RbCa2CeCl8 in P2/m was studied in r2SCAN+U shifted to the HSE06 gap, where its zero-frequency electronic refractive index equals 1.57, its high-frequency dielectric constant ε∞ equals 2.48, its optical constant n at 589 nm equals 1.59, its long-wavelength Δn equals 0.026, its double refraction for 589 nm light equals 0.027 and its Abbe's number equals 61.

RhPt9Cu2 in P4/mmm was studied in r2SCAN, where its magnetic moment equals 0.00 μ_B/atom.

Hf2Pd2AlSb in I-42d was studied in r2SCAN, where its hole effective mass in the ab plane equals 0.87 mₑ and its effective mass of holes in the c direction equals 0.97 mₑ.

Within r2SCAN, Y5Pt2Au2 in Cmce is found to have a volume per atom of 24.2 Å³ per atom.